Calculated properties

Formula; Space group; Case; Theory; Remark; Result
Ca3MgNb2N6; P1; -; TPSS; -; ΔE_f -1.15 eV per atom
Ta2Mo4B3C; Amm2, orthorhombic; -; hybrid DFT (HSE06); doubtful: it includes the strain energy of another functional's geometry; mixing energy relative to TaMo2B2 and TaMo2C2 in the P4/mbm structure 41.15 meV/atom
Sc2Si3(100); Fdd2, orthorhombic; t_film = 4.5 Å; DFT (r2SCAN); -; average DOS within approximately ±0.2 eV of the Fermi level 0.658 states/eV per atom
Ba2AuCu(11-20); R3m, rhombohedral; t_film = 9.1 Å; DFT (LDA); -; average DOS within approximately ±0.2 eV of the Fermi level 0.520 states/eV per atom
Ir4Pb3Ge; Pmm2, orthorhombic; -; DFT (LDA); -; average DOS within approximately ±0.4 eV of the Fermi level 0.438 states/eV per atom
LaSb(110); P4/mmm, tetragonal; t_film = 14.6 Å; optB86b-vdW; -; surface energy σ 0.88 J/m^2
ordered InAs0.25Sb0.75; I-42m, tetragonal; neutral antisite In on the Sb sublattice (site 2 of 2), 32-atom simulation cell, with respect to the elemental phases; DFT (r2SCAN); doubtful: the k-mesh, or the interpolation on it, may be too coarse; E_form 1.13 eV
SrRhF6; R-3m; (11-20) surface, 7.2 Å film; hybrid DFT (HSE06); -; calculated band gap E_g 2.41 eV